| Crystal | Space group | Functional | Result |
|---|---|---|---|
| K2CdPu3O12 | P-1 | r2SCAN+U | formation energy -2.25 eV per atom |
| NbWIr2 | Pmmm | r2SCAN meta-GGA | interband ε2 (0.5 eV) 23; interband ε2 (0.75 eV) 14; interband ε2 (1 eV) 12; interband ε2 (1.25 eV) 11; interband ε2 (1.5 eV) 17; interband ε2 (2 eV) 27 |
| Mg2InGe | P2_1/m | r2SCAN meta-GGA | permittivity at 633 nm (ε1) 2.5; permittivity at 633 nm (ε2) 38 |
| TaFeRhAl | F-43m | r2SCAN meta-GGA | nearest neighbours (Fe–Al) 2.63 Å; nearest neighbours (Ta–Fe) 2.63 Å; nearest neighbours (Ta–Rh) 2.63 Å |